Calculated properties

## Ag_Co at the Si-terminated CoSi2(111)/Ta-terminated WC-type TaN(0001) coincidence interface, A = 0.86 nm² per solute, coincidence lattice of 7:12 surface meshes, azimuthal rotation 10.9°, TaN strained by -2.2% and -2.2%
GGA-PBEsol results
remark: the same calculation in r2SCAN missed its lab check; an idealized interface, with no sites tried inside the TaN; the conductor would break within itself first
Rice-Wang change in work of separation per solute atom, solute on the CoSi2 fracture surface (negative if embrittling): -0.73 eV

## Pd-for-Al substitution at the (112)[1-10] symmetric tilt grain boundary in the θ phase CuAl2, solute coverage of one atom per 0.83 nm²
RPBE results
remark: not checked against measurements; the fracture surfaces are metastable
Rice-Wang change in work of separation per solute atom, solute left in its as-cleaved position (negative if embrittling): -0.01 eV